When the band of the O-H stretch of OH bonded to Hf and Si (one mode per cell) at the reacting site after the step O-H* + HfCl4 → O-HfCl3* + HCl on dimerized Si(100)-(2×1) slab with one Si–OH and one Si–H bond per dimer (all Si–OH on the same side of the row) (1.2 nm² cell) is calculated with rev-vdW-DF2 (remark: the product may have lower forms), the harmonic normal-mode frequency is 3562 cm^-1.

When PtCl₂(CO) + N₂O → PtOCl₂(CO) + N₂ (O transfer, gas phase) is calculated with ωB97M-V//ωB97X-D3(BJ) (remark: this method missed its lab check on activation energies; strong spin-orbit coupling is left out), the TS enthalpy at 298 K vs. separated reactants (triplet path, step 2 of 2) is 179.1 kJ/mol.

When initially bare monoclinic ZrO2(-111), after replacing 1.5 O per nm² by 2 F each (1.33 nm² cell) is calculated with r²SCAN+rVV10, the mean Bader charge before modification of surface Zr bonded to 1 F of the added atoms is 2.65 e, the ⟨q$_{Bader}$⟩ after modification, surface Zr coordinated by 1 added F is 2.70 e, the mean Zr–O back-bond length before modification, for back bonds that stay intact, surface Zr bonded to 1 of the added F is 2.174 Å and the d$_{bb}$(Zr–O), mean over intact back bonds, after modification, surface Zr bonded to 1 added F is 2.162 Å.

When P substituting for Si at the coincidence interface of Si-terminated CoSi2(111) with Ru(0001) (one solute atom per 0.86 nm², matched at 7:13 surface cells, rotated by 5.2°, Ru strained by 2% and 2%) is calculated with DFT-PBEsol (remark: the same calculation in r2SCAN missed its lab check; an idealized interface, with no sites tried inside the Ru; the conductor would break within itself first), the solute-induced change in the work of separation per solute atom in the Rice-Wang model, solute on the Ru side after fracture (negative = embrittling) is -0.31 eV.